Simulation summary

an 8-layer stack of BN in Ab Bc Ca Ab Bc Ca Ab Bc stacking, sites lettered from the bottom, anions in capitals / optB86b-vdW (remark: not checked against measurements) / lattice parameter fixed to that of the isolated monolayer 2.510 Å / interlayer binding energy E_b per interface 25.78 meV/Å² / change in electrostatic potential from the bottom vacuum to the top vacuum 1017.5 mV / P_2D (out of plane, positive upward) 9.009 pC/m
5-layer stack of MoS2 in AbA BaB CbC BcB CbC stacking, stacking listed bottom to top, anions in uppercase / LDA (remark: not checked against measurements) / lattice parameter fixed to that of the isolated monolayer 3.120 Å / change in electrostatic potential from the bottom vacuum to the top vacuum 83.1 mV / P_2D (out of plane, positive upward) 0.736 pC/m
a 5-layer stack of WS2 in AbA BaB CbC BcB CbC stacking, sites lettered from the bottom, anions in capitals / optB86b-vdW (remark: not checked against measurements) / lattice parameter fixed to that of the isolated monolayer 3.168 Å / interlayer binding energy E_b per interface 25.33 meV/Å² / change in electrostatic potential from the bottom vacuum to the top vacuum 57.6 mV / P_2D (out of plane, positive upward) 0.510 pC/m
5-layer stack of WSe2 in AbA CaC AcA BaB AbA stacking, stacking listed bottom to top, anions in uppercase / rev-vdW-DF2 (remark: not checked against measurements) / lattice parameter fixed to that of the isolated monolayer 3.299 Å / interlayer binding energy E_b per interface 22.79 meV/Å² / change in electrostatic potential from the bottom vacuum to the top vacuum 106.4 mV / P_2D (out of plane, positive upward) 0.942 pC/m